r2SCAN+rVV10 gives the etch step (*Ge)SiH3 + *Ge-H → *Ge + *Ge + SiH4(g) (SiH4 leaving, with a neighbour's H; once the site has reacted with 2 H2) on H-terminated Si<sub>0.5</sub>Ge<sub>0.5</sub>(100)-(2×1) with one H per dimer atom (reaction site: Si, initial bonds to H: 1.48, 1.48 and 1.49 Å, to Ge: 2.39 Å, bond broken: 2.39 Å, cell area: 1.22 nm²) (remark: one random arrangement of the alloy; so low a frequency is only rough) a lower bound on the imaginary frequency of the transition state of 175 1/cm.

HSE06 ΔSCF gives an O atom (bonded to 2 Si at 1.60 to 1.63 Å with an angle of 158°; 3.5 Å from the defect's centre; 1.0 Å into the Si from the interface) at a Si dangling bond (backed by three Si, a model of the Pb1 centre) with added O (charge 0; spin moment 1 μB; 0.6 Å into the Si from the interface) in a stack of SiO2 on Si(001) (remark: atoms' shifts narrowly missed their lab check; one small model of the interface; the mean of any spin-split line; the defect has rebonded away from its first site) an O 1s chemical shift relative to the same atom in the absence of the defect of -0.03 eV.

rev-vdW-DF2 gives CCHCHCHCHC on the (111) surface of iridium precovered with 3.9 nitrogen atoms per nm² (1.03 nm² of surface per periodic cell) (remark: this method missed its lab check on clean surfaces; the layer rearranges into a higher form than its reference, and a lower one may exist) an energy of formation from CH<sub>4</sub>(g) and H<sub>2</sub>(g) of 6.28 eV and a ΔE<sub>ads</sub> relative to the clean surface (positive = weaker adsorption) of 0.98 eV.

PBEsol on r2SCAN geometries predicts that Au at an Ir site in a-Ir<sub>45</sub>Ta<sub>55</sub> (avg. over sites) (remark: the same calculation in r2SCAN missed its lab check; a learned potential made the glass; only 2 sites gave a value; sites were chosen for an easy hop of the host's atom) has an excess activation energy of vacancy-mediated hopping over Ir's own (hop barrier difference less vacancy binding) of -0.39 eV.

HISS predicts that Sr on Hf's site in HfO2 [Pca21] (net spin 1 μB at charge -1 and 0 μB at charge -2) (remark: one charge is never the lowest (negative U); such values missed their lab check) has a Franck–Condon shift d<sub>FC</sub> in charge state -1, from the geometry of charge state -2 of 1.43 eV, a Huang–Rhys S of the final charge state -1 after a vertical transition at the geometry of charge state -2 of 40, an effective phonon energy ħΩ in charge state -1, along the -1/-2 configuration coordinate of 31 meV, a Franck–Condon shift d<sub>FC</sub> in charge state -2, from the geometry of charge state -1 of 1.75 eV, a Huang–Rhys S of the final charge state -2 after a vertical transition at the geometry of charge state -1 of 49 and an effective phonon energy ħΩ in charge state -2, along the -1/-2 configuration coordinate of 32 meV.

G0W0@ωB97X-D3(BJ)//ωB97X-D3(BJ) gives gaseous SnHCl2 (name: dichlorohydridotin) (remark: not checked against measurements) an ionisation energy of occupied level 1, counted from the highest, degenerate levels grouped of 9.4 eV, an ionisation energy of occupied level 2, counted from the highest, degenerate levels grouped of 11.8 eV, an ionisation energy of occupied level 3, counted from the highest, degenerate levels grouped of 12.0 eV, an ionisation energy of occupied level 4, counted from the highest, degenerate levels grouped of 12.2 eV, an ionisation energy of occupied level 5, counted from the highest, degenerate levels grouped of 12.6 eV and an ionisation energy of occupied level 6, counted from the highest, degenerate levels grouped of 13.1 eV.

DFT (r2SCAN) predicts that layered hexagonal (held flat) GaN with Zn on 8.33% of the cation sites and Hf on 8.33% of the cation sites (clamped to the wurtzite phase's (0001) plane at +2% biaxial strain, one quasi-random Ga40Zn4Hf4N48 cell) (remark: not checked against measurements) has a ΔE vs. wurtzite film of 361.7 meV per formula unit.

r2SCAN+rVV10 gives R-type (parallel) bilayer GaSe sliding from the AbbA BccB state to the AbbA CaaC state (under 8 GPa of vertical compressive stress, atomic planes lettered upward, capitals mark anions) (remark: not checked against measurements) a FK-model line energy of a shear stacking boundary of 1.611 eV/nm, a tensile domain-wall energy per unit length in the FK model of 2.616 eV/nm and a width of a tensile stacking boundary according to the Frenkel-Kontorova model of 3.08 nm.

ωB97M-V//ωB97X-D3(BJ) gives the reactant complex of the gas-phase ligand exchange Rh(Me-amd)(CO)2 + Al(CH3)3 → Rh(CH3)(CO)2 + Al(Me-amd)(CH3)2 (singlet; Me-amd: N,N'-dimethylacetamidinate) (remark: not checked against measurements) a relative enthalpy ΔH at 298 K (isolated reactants taken as zero) of -102.4 kJ/mol.

DFT (r2SCAN) predicts that a Fe-for-Sn substitution (Fe<sub>Sn</sub>) in rutile SnO<sub>2</sub> (N↑ − N↓ equivalent to 3 μB at q = +1 and 4 μB at q = 0) (remark: a lower electronic state was found; from an extrapolated curve; such barriers missed their lab check, and real ones can be far lower) has a classical barrier for electron capture at charge state +1 (configuration-coordinate diagram) of 0.07 eV.

r2SCAN on r2SCAN+rVV10 geometries gives a surface In atom (bonded to 5 O, and to S of the adsorbate; 0.8 Å below the adsorbate-free surface's top heavy atom; one of 2 alike) beside reacted H2S (split into SH (on In) and H (on O)) on uncovered (111) face of In<sub>2</sub>O<sub>3</sub> in its bixbyite form (0.56 nm⁻² coverage) (remark: other products may be lower) a ground-state QTAIM charge of In of 1.86 e and a QTAIM charge of In in the presence of the core hole, including the hole's charge of 2.26 e.

r2SCAN+rVV10 predicts that bare Ag(100) following oxygen adsorption, 3.0 × 10¹⁴ cm⁻² O added (simulation cell with a 1.33 nm² cross-section parallel to the surface) has an average Bader charge on added O atoms coordinated to 4 Ag of -1.00 e and a mean length of the O-Ag bonds formed by added O with Ag coordination number 4 of 2.216 Å.

rev-vdW-DF2 gives the band of the rock of CH3 bonded to C (mixed with the C-C stretch of CH2 bonded to C and Si; wag of CH2 bonded to C and Si; the lower in wavenumber of 2 such; one mode per cell) at the reacting site before the step O-H* + O-Si(nPr)Cl2* → (O)2Si(nPr)Cl* + HCl (earlier: Si(nPr)Cl3 binds at O-H and loses Cl as HCl) on amorphous SiO2 with 4.1 OH per nm² (1.5 nm² cell) (remark: not checked against measurements; one small patch, and a learned potential made the glass) an IR intensity per cell from the dynamic dipole normal to the surface of 0.0 km/mol.

rev-vdW-DF2 predicts that CO-precovered Mo(321) (9.0 CO per nm²) with adsorbed OH (1.11 nm² of surface per periodic cell) (remark: the layer has a lower arrangement that the search missed; the search may have missed a lower arrangement of the layer) has a Bader charge on the adsorbate (net) of -0.56 e, a ΔΦ (after minus before adsorption) of -0.23 eV and a highest harmonic wavenumber of the adsorbate of 3566 1/cm.

RPBE on rescaled r2SCAN geometries gives an excess nitrogen atom in a-Ru<sub>50</sub>Ta<sub>50</sub> (one cell, deepest site, nearby atoms: Ta (2.06, 2.07, 2.10, 2.16, 2.19 Å), ZPE omitted) (remark: not checked against measurements; a most stable site has a host atom moved to another place, and a lower one may have been missed; a learned potential made the glass) a solution energy per atom at the energetically most favourable site, relative to N<sub>2</sub>(g) of -1.50 eV.

DFT (r2SCAN) predicts that self-trapped holes (a peroxide at charge +2) in amorphous InGaZnO4 (cooled at 270 K/ps) (on atoms within a few Å of an O site at E<sub>V</sub>, originally with Zn neighbours at 1.94, 1.99, 2.00 Å and an In neighbour at 2.22 Å, Fermi level at E<sub>C</sub>, relative to the perfect film) (remark: a learned potential made the glass; not checked against measurements, and a related check on crystals missed; one site in one model) has a formation energy in charge state +2 of 2.35 eV.

PBEsol on rescaled r2SCAN geometries gives Cl trapped at a vacancy of Al in V2AlC [P63/mmc] (remark: not checked against measurements) a base-10 logarithm of the number of vacancies per host atom needed to bind half of the chlorine atoms at 100 °C of -54.7, a base-10 logarithm of the number of vacancies per host atom needed to bind half of the chlorine atoms at 400 °C of -30.8 and a base-10 logarithm of the number of vacancies per host atom needed to bind half of the chlorine atoms at 800 °C of -19.7.

harmonic transition-state theory on r2SCAN+rVV10//rev-vdW-DF2 gives the reaction Al(CH3)* + H* → Al* + CH4* on Al/Cu-terminated η2-CuAl(001) (axes b < c < a) (remark: the same calculation in rev-vdW-DF2 missed its lab check on barriers; a lower minimum lies just before the saddle) a log10 k<sub>fwd</sub> (s⁻¹ per site, unit coverages) at 200 °C of -0.8, a log10 k<sub>fwd</sub> (s⁻¹ per site, unit coverages) at 300 °C of 1.6 and a log10 k<sub>fwd</sub> (s⁻¹ per site, unit coverages) at 400 °C of 3.2.

DD-r2SCAN gives a Li-for-Ga substitution adjacent to a Zn-for-Ga substitution (Li<sub>Ga</sub>–Zn<sub>Ga</sub>) in GaN (N↑ − N↓ equivalent to 1 μB at q = -2 and 0 μB at q = -3) (remark: the pair isn't bound at some charges) an offset ΔQ of the potential energy curve minima for charge states -2 and -3 of 1.79 amu^½ Å and a maximum displacement of any atom between the q = -2 and q = -3 geometries of 0.16 Å.

HSE06 ΔSCF predicts that a Ga atom (bonded to 3 N at 1.91 to 1.93 Å and 1 F at 1.91 Å; bonded to the added F; 1.1 Å into the GaN from the interface at the Ga face (0001) of GaN) at an O vacancy with added 2 F (charge 0; 0.7 Å into the amorphous Al2O3 from the interface at the Ga face (0001) of GaN) in a stack of Al2O3 on GaN(0001) (remark: atoms' shifts narrowly missed their lab check; one small model of the interface; the glass has partly ordered) has a Ga 2p chemical shift relative to the same atom in the absence of the defect of 0.50 eV.

ωB97M-V/SMD//B3LYP-D4 predicts that the Si(OH)<sub>3</sub>-Si(SiH<sub>3</sub>)(GeH<sub>3</sub>)<sub>2</sub> + HF reaction in water (Si-Si cleavage, SiGe cluster model) (3 added explicit waters, c(etchant) = 1 mol/L, along the associative path) (remark: this method missed its lab check) has a Gibbs free energy of the reactant complex relative to the separated reactants at 25 °C of 14.7 kJ/mol, a Gibbs free energy of the first transition state (Si-F bond formation and H transfer) relative to the separated reactants at 25 °C of 52.0 kJ/mol, a free-energy difference at 25 °C (first intermediate, an adduct, minus separated reactants) of 39.4 kJ/mol, a Gibbs free energy of TS2 (Si–Si bond cleavage) relative to the separated reactants at 25 °C of 54.5 kJ/mol, a ΔG(separated reactants → Int2) at 25 °C, with the bond cleaved and a new substituent on the central atom of 36.5 kJ/mol and a Gibbs free energy of the product complex relative to the separated reactants at 25 °C of -100.4 kJ/mol.

TASK on r2SCAN geometries predicts that AlSb (F-43m) with Sn on 3.12% of the Al sites (5.4×10²⁰ cm⁻³) (periodic array of neutral dopants, at the undoped r2SCAN+rVV10 lattice, no spin-orbit coupling) (remark: not checked against measurements) has an energy of the L valley above the CBM (undoped) of 0.373 eV, an undoped-host Γ-valley offset E<sub>Γ</sub> − E<sub>c</sub> of 0.956 eV and a change from undoped to doped in the band-edge-referenced energy of the conduction valley at k = 0 of -0.095 eV.

RPBE-D3(0) on r2SCAN+rVV10 geometries predicts that one N<sub>2</sub> molecule on free-standing monolayer 1H-MoS<sub>2</sub> with a vacancy of one Mo and all its six S neighbours (translocation transition state) (remark: the gas bonds to the opening on its way, and may stay there; the molecule can also react with the sheet) has a total m<sub>spin</sub> of 6 μB.

hybrid DFT (HSE06) gives Zr on Al's site next to interstitial H in alpha-Al2O3 [R-3c] (charge -2, spin 1, about C3 symmetry, nucleus: H with 1 Al at 1.61 Å and 1 Zr at 1.78 Å, part of the defect, 1.78 Å from the atom with the most spin) a smallest-magnitude principal value of the ¹H hyperfine tensor of -6.25 MHz, a middle principal ¹H HFC value by magnitude of -22.2 MHz and a largest-magnitude principal value of the ¹H hyperfine tensor of -22.2 MHz.